Calculated properties

TiAg (Pm-3m, No. 221), lattice parameters set to MgAg values by DFT-PBE → magnetic moment 0.6 μB/atom
HfVN2 (P4/mmm) by DFT-PBEsol (remark: not the ground state) → magnetic moment 0.3 μB/atom
SrMnSi (P4/nmm, No. 129) by DFT-r2SCAN → magnetic moment 0.8 μB/atom
CoCu (P-6m2) by DFT-PBEsol → magnetic moment 0.8 μB/atom
CdMnTa2O7 (Ima2, No. 46) by DFT-r2SCAN → magnetic moment 0.0 μB/atom
CoCrS2I2, two-dimensional structure, lattice parameters set to CoCrS2Br2 values by PBEsol+U → magnetic moment 0.9 μB/atom
HfVS4, two-dimensional structure by DFT-PBE → magnetic moment 0.2 μB/atom
CoNi2WO6 (R3), at 8 GPa by DFT-PBE → magnetic moment 0.3 μB/atom
MnFe2Ni9 (Cmmm, No. 65), (001) in-plane biaxial strain of +0.8% by DFT (LDA) → magnetic moment 1.2 μB/atom
MnFeCo2Ni4 (Pmm2, No. 25), (001) in-plane biaxial strain of +1.5% by DFT-PBEsol → magnetic moment 1.3 μB/atom
HfWTi2O8 (P-4m2), +3% biaxial strain in the (110) plane by DFT-PBEsol → magnetic moment 0.1 μB/atom
CdMnTe2 (Pmmm, No. 47), [010], [100] shear strain component = +1.2% by DFT-PBEsol → magnetic moment 0.0 μB/atom
NiP2GeSe6 (C2, No. 5) by vdW-DF-C09 → magnetic moment 0.2 μB/atom
TiTa3Co8 (P-4m2, No. 115) by DFT-PBE → magnetic moment 0.2 μB/atom
MnAs2O6 (P-31m) by DFT-PBEsol → magnetic moment 0.6 μB/atom
MnFeCl4, sheet by PBEsol+U → magnetic moment 1.5 μB/atom
Co2SiGe (P4/mmm), +2% uniaxial strain along [110], other dimensions held by DFT-PBEsol → magnetic moment 0.3 μB/atom
Sr3Cr2MnO9 (P63/mmc, No. 194) by PBE+U → magnetic moment 0.0 μB/atom
NbVS4 (P-6m2) by LDA (VWN) → magnetic moment 0.1 μB/atom
Pb2TiRuO6 (I4/m), +1.6% uniaxial strain along [001] by DFT-PBEsol → magnetic moment 0.2 μB/atom
Mn4Ni3Pd (Im-3m, No. 229), at 4 GPa by DFT (LDA) → magnetic moment 0.0 μB/atom
CuMn2AsSe4 (Cm, No. 8), (001) in-plane biaxial strain of -1% by DFT-PBEsol → magnetic moment 0.0 μB/atom
CsVBr3 (P63/mmc, No. 194), (10-10) in-plane biaxial strain of +4.5% by RPBE (remark: not the ground state) → magnetic moment 0.6 μB/atom
MnSi2O5 (C2/c, No. 15), ferromagnetic (001) sheets with alternating magnetization by DFT-PBEsol → magnetic moment 0.0 μB/atom